DFT results

Crystal; Space group; System; Theory; Remark; Result
non-crystalline Al2O3 carrying 7.2 fluorine atoms per nm² of surface; -; N atom (bonded to 3 H, and to Al of the surface) of intact adsorbed NH3, coverage = 0.90/nm2; PBEsol ΔSCF on r2SCAN+rVV10 geometries; "not checked against measurements; one small patch, and a learned potential made the glass; the surface is metastable, as it has a lower form; a bond of the surface opens"; N 1s binding energy shift relative to N bonded to 3 H in gas-phase NH3 2.23 eV
TiN(001)/a-HfO2/TiN(001) stack with 5.2 extra O atoms per nm²; -; "N atom (bonded to 5 Ti at 2.05 to 2.18 Å; 3.4 Å from the defect's centre; in the electrode's outer plane) at Mg on Hf's site (3.1 Å into the amorphous HfO2 from the electrode's outer plane) in a stack"; r2SCAN ΔSCF; "atoms' shifts narrowly missed their lab check; one small model of the interface; the stack has a lower, rebuilt form"; N 1s CLS vs. the same atom with the defect absent -0.24 eV
Si3N4/GaN structure with polar interfaces; -; "N atom (bonded to 3 Si at 1.66 to 1.78 Å; 2.6 Å from the defect's centre; 4.5 Å into the amorphous Si3N4 from the interface at the Ga face (0001) of GaN) at an N vacancy (charge +1; 5.5 Å into the amorphous Si3N4 from the interface at the Ga face (0001) of GaN) in a stack"; PBEsol ΔSCF on HSE06 geometries; "atoms' shifts narrowly missed their lab check; one small model of the interface"; "N 1s CLS vs. the same atom with the defect absent 0.02 eV; N 1s ΔBE, initial-state part (with defect minus without, same atom) 0.17 eV; core-hole screening contribution to the N 1s shift with respect to the same atom in the absence of the defect -0.15 eV"
wurtzite aluminium nitride; -; Ge_Al, charge -1, atom: N with 3 Al at 1.86 to 1.88 Å and 1 Ge at 2.02 Å, 2.0 Å from the defect; HSE06 ΔSCF on r2SCAN geometries; such values missed their lab check; N 1s core-level shift relative to the perfect crystal -0.72 eV
(0001)-oriented β-Si3N4 with surface concentrations of 6.0 × 10¹⁴ NH2/cm² and 6.0 × 10¹⁴ NH/cm²; -; "N atom (in C2H10HfN3; bonded to 2 C and Hf; accepting an H bond from N) of the adsorbed product of the step N-Hf(NH2)(NMe2)2* + NH3 → N-Hf(NH2)2(NMe2)* + HNMe2 (earlier: Hf(NMe2)4 binds at N-H and loses NMe2 as HNMe2, then NH3 replaces the grafted group's NMe2 with NH2, releasing HNMe2), coverage = 0.67/nm2"; PBEsol ΔSCF on r2SCAN+rVV10 geometries; "not checked against measurements; the product may have lower forms"; N 1s binding energy shift relative to N bonded to 2 C and one Hf in gas-phase TDMAH -1.70 eV
pristine RuAl (110) facet; -; N atom (bonded to 2 C, and to Al and Ru of the surface) of intact adsorbed pyridine, coverage = 1.00/nm2; RPBE ΔSCF on r2SCAN+rVV10 geometries; not checked against measurements; core-level N 1s binding-energy shift (relative to N bonded to 2 C in gaseous pyridine, after adding the adsorbate-free surface's work function) -1.52 eV
monoclinic zirconium(IV) oxide; No. 14; N_O–Al_Zr complex, charge +2, on the O site with 3 Zr at 2.05 to 2.16 Å, atom: N with 2 O at 1.42 to 1.46 Å, 1 Al at 1.90 Å and 1 Zr at 2.45 Å, part of the defect; PBEsol ΔSCF on r2SCAN geometries; such values missed their lab check; ΔEB(N 1s) relative to N_O (q = -1) 5.59 eV
pseudomorphic Al0.25Ga0.75N on GaN(0001); -; "N atom (bonded to 3 Ga at 1.99 Å and 2 Al at 2.02 to 2.29 Å; 5.0 Å from the defect's centre; 4.0 Å into the Al0.25Ga0.75N from the interface at the N face (000-1) of GaN) at an N vacancy (charge +3; 0.9 Å into the GaN from the interface at the N face (000-1) of GaN) in a stack"; r2SCAN ΔSCF on HSE06 geometries; "atoms' shifts narrowly missed their lab check; one small model of the interface; the alloy is an ordered stand-in; includes this model's interface dipole"; N 1s CLS vs. the mean BE in the defect-free GaN interior 1.15 eV
silanol-terminated SiO2 (α-cristobalite, (101) face) with 4.9 single ≡Si–OH sites per nm²; -; "N atom (in C6H18N3O3Sn; bonded to 2 C and Sn; accepting an H bond from O; one of 3 alike) of the adsorbed product of the step O-Sn(NMe2)3* + O3 → O-Sn(NMe2)2(NMeCH2-OOOH)* (earlier: Sn(NMe2)4 binds at O-H and loses NMe2 as HNMe2), coverage = 0.61/nm2"; HSE06 ΔSCF on r2SCAN+rVV10 geometries; "not checked against measurements; the product may have lower forms"; N 1s core-electron binding energy shift (ΔCEBE) relative to N attached to 2 C and one Sn in gaseous Sn(N(CH3)2)4 1.18 eV
clean (010)-oriented NiSi surface (Pnma convention, b shorter than a and c); -; N atom (bonded to 3 Si, and to Si of the surface) of intact adsorbed trisilylamine, coverage = 0.89/nm2; r2SCAN ΔSCF on r2SCAN+rVV10 geometries; "not checked against measurements; the thin slab distorts; the surface is metastable, as it has a lower form; partly dissociated, with a bond stretched by over 18%; at best metastable, as a reacted form is lower"; "N 1s binding energy shift relative to N bonded to 3 Si in gas-phase SiH3(NSi2H6), with the work function of the adsorbate-free surface added -0.54 eV; initial-state (IS) shift of the N 1s core-electron binding energy from that of N attached to 3 Si in gaseous SiH3(NSi2H6), corrected by adding the adsorbate-free surface's work function 2.12 eV; relaxation contribution to the N 1s chemical shift relative to N bonded to 3 Si in the free SiH3(NSi2H6) molecule, after addition of the adsorbate-free substrate's work function -2.66 eV"
Si3N4-on-silicon system with (111) substrate orientation; -; "N atom (bonded to 3 Si at 1.67 to 1.74 Å; 4.0 Å into the amorphous Si3N4 from the interface) in a stack"; r2SCAN ΔSCF on HSE06 geometries; "atoms' shifts narrowly missed their lab check; one small model of the interface"; ΔEB(N 1s) referenced to the average line position inside the a-Si3N4 layer -0.43 eV
clean C54-TiSi2(001) slab; -; "N atom (in C8H24N4Ta; bonded to 2 C and Ta; N-C 1.44 to 1.46 Å, N-Ta 2.04 Å) of reacted Ta(NMe2)5 (split into C8H24N4Ta (on Si and Ti) and C2H6N (on Ti)), coverage = 0.64/nm2"; PBEsol ΔSCF on r2SCAN+rVV10 geometries; "not checked against measurements; the thin slab distorts; the surface is metastable, as it has a lower form; other products may be lower"; N 1s binding energy plus the adsorbate-free surface's work function, minus the mean 1s binding energy of the inequivalent N atoms bonded to 2 C and Ta in gas-phase Ta(NMe2)5 -0.66 eV